| compound | space group | system | theory | result |
|---|---|---|---|---|
| ordered AgSbTe<sub>0.5</sub>Se<sub>0.5</sub> | P2<sub>1</sub>/c | 2 + 2 superlattice | PET-OMat-S (machine-learned potential) | shear modulus (Hill average) 9.63 GPa; Young's modulus (Hill average) 26.32 GPa; Poisson's ratio (Hill average) 0.367; longitudinal speed of sound in a polycrystal 2.821 km/s; transverse speed of sound in a polycrystal 1.293 km/s; elastic Debye temperature 136.6 K |
| HfSn<sub>2</sub> | Cmcm | - | r²SCAN | lattice constant a 4.128 Å; lattice constant b 15.68 Å; lattice constant c 4.202 Å; density 10.16 g/cm³; mean distance to the nearest neighbour 2.969 Å; mean distance from Sn to its 12 nearest neighbours 3.219 Å |